DFT results

According to hybrid DFT (HSE06), C on O's site in monoclinic HfO2 in P21/c (on the O site with 3 Hf neighbours at a mean 2.08 Å, net spin 1 μB at charge +1 and 0 μB at charge 0, in a metastable form at charge 0) (remark: it has rearranged away from the named sites; one charge is never the lowest (negative U); such values missed their lab check) has an emission width at 0 K (electron capture at charge +1) of 0.42 eV.